Simulation summary

According to SCAN, BiLi2AsO6 [R3, no. 146] has an E_f of -1.52 eV per atom. According to PBE+D3(BJ), a 2D slab of Ga2TeSe [R3m, no. 160] (1-layer-thick film) has a harmonic average of the effective mass of holes over crystal directions of 0.189 m_e. At the GGA-PBE level, a B-on-Si substitution (site 2 of 2) in 4H-SiC (1 out of 16) (remark: doubtful: it includes the strain energy of another functional's geometry) shows a substitutional energy of 2.36 eV. At the LDA level, In3Se2S [Cm, no. 8] (remark: doubtful: the gap is so narrow that the bands may be inverted) shows an average electron effective mass of 0.06 m_e.